Computed values

Crystal & Theory & Shortest bond from adsorbate B to surface Pt [Å] & Shortest bond from adsorbate H to surface Pt [Å] & B-H bond length within the adsorbate [Å] \\
\hline
BH$_3$ on Pt(111) & rev-vdW-DF2 & 2.13 & 1.79 & 1.34 \\